First-principles data

Task: estimate the r²SCAN result for PtTe5 (01-14) (space group P-3m1) (remark: perhaps lowered by a distortion).
Answer: surface energy 0.21 J m⁻²

Task: estimate the HSE06 result for orthorhombic BeSiN2 (space group Pna21).
Answer: computed smallest valence-to-conduction band separation at the same k-point 6.66 eV, mass density 3.26 g cm⁻³ and energy relative to competing phases -140 meV atom⁻¹
When it is measured, the density is 3.24 g/cm³ (298 K, X-ray).

Q: What does r²SCAN give for MgZn2BeO4 (space group I-42m)?
A: The ΔE_f is -2.23 eV per atom.

Q: What does r²SCAN+rVV10 give for CdZn2Se3 (space group Imm2)?
A: The ΔE_f is -0.79 eV per atom.

Task: estimate the r²SCAN result for Ca4LaTe5 (space group I4/mmm).
Answer: ΔE_f -1.89 eV per atom

Task: estimate the r²SCAN result for the (21-30) surface of beta-USi2 (space group P6/mmm).
Answer: vacuum work function 4.05 eV
In experiments on USi2 (phase not stated), the work function is 3 eV (thermionic emission).

Q: What does r²SCAN, from the Fermi surface give for SrCuSn2 (space group Cmcm)?
A: The average plasma frequency ω_p is 4.63 eV.

Q: What does r²SCAN give for Cu2Ga2SeS3 (space group C2)?
A: The maximum directional lattice thermal conductivity at 300 K from the Boltzmann transport equation with r2SCAN is 9.87 W/mK.